Calculated properties

Formula	System	Method	Remark	Result
splitting of surface-bound Rh(CH3C(O)CHC(CH2)O)(CO)2 into surface-bound Rh(CO)2 and CH3C(O)CHC(CH2)O on rhodium(100)	-	rev-vdW-DF2	this method puts whole depositions too far uphill	reaction energy for separately adsorbed reactants and products -0.14 eV
InGaZnO4 in non-crystalline form	reaction Ga-O + CH3OH → Ga-OCH3 + H-O of one molecule with one Ga-O bond, at one 1.84 Å bond selected for low product energy, attacked Ga coordinated by 4 O, leaving O by 2 Ga and 1 Zn, its other bonds at 111° and 123° to the breaking bond	r²SCAN on r²SCAN+rVV10 geometries	the same calculation in r2SCAN+rVV10 missed its lab check on reaction energies; a learned potential made the glass; other bonds change too; the search is unsure in glasses with a metal	energy of reaction from the separated gas molecule and glass, negative when energetically favored 0.49 eV
NH2/NH3-terminated GaN(0001) (3:1 ratio, one ligand on every top Ga)	etch step *Ga + *NH2 + HBr(g) → *Ga-Br + NH3(g) (HBr turning NH2 into NH3), 1.05 nm² surface cell	rev-vdW-DF2//r²SCAN+rVV10	not checked against measurements; the polar slab has an unscreened field	lowest reaction energy found among the sites, separated reactants to separated products -1.23 eV; reaction energy with products still adsorbed, relative to the separated reactants -0.69 eV
reaction CH3OH* → CH3O* + H* on Al-terminated D023-ZrAl3(110)	-	optB88-vdW//rev-vdW-DF2	not checked against measurements	reaction energy for separately adsorbed reactants and products -1.38 eV
amorphous SiO2 with one OH group to six Si (modelled as Si36O75H6)	reaction Si-OH + CH3OH → Si-OCH3 + H2O of one molecule with one Si-OH bond, at one 1.61 Å bond picked for a low transition state, with the attacked Si bonded to 4 O, and the leaving O to 1 H and 1 Si at an angle of 120° to the bond	rev-vdW-DF2 on r²SCAN+rVV10 geometries	the same calculation in r2SCAN+rVV10 missed its lab check on reaction energies; the glass is a bond-switching model	ΔEr (free gas + empty glass → reacted glass + free gaseous byproduct, < 0 if favorable) -0.09 eV
the reaction AlClF2* → AlF2* + Cl* on Al-terminated Ni2Al3(10-11)	-	rev-vdW-DF2	this method puts whole depositions too far uphill	reaction energy for separately adsorbed reactants and products 0.17 eV
Si0.5Ge0.5(100)-2×1 with one Cl saturating the dangling bond of each dimer atom	etch step (*Ge)GeCl3 + *Si-Cl → *Ge-*Si + GeCl4(g), where the two that stay were already bonded before the step (GeCl4 leaving, with a neighbour's Cl; once the site has reacted with 2 HCl), Ge site with initial bond lengths Ge–Cl 2.15, 2.15, 2.16 Å and Ge–Ge 2.49 Å, 2.49 Å bond cleaved, 1.22 nm² cell	HSE06-D3(BJ)//r²SCAN+rVV10 with a ωB97M-V cluster correction	r2SCAN+rVV10 missed its lab check on desorption; includes the strain of a crowded layer; may include the relief of strain in an etched pit; one random arrangement of the alloy	reaction energy to separated products 2.04 eV
SiCl2SiCl3* → SiCl3* + SiCl2* on Si-terminated Mo5Si3(110)	-	rev-vdW-DF2	not checked against measurements	reaction energy for separately adsorbed reactants and products -0.55 eV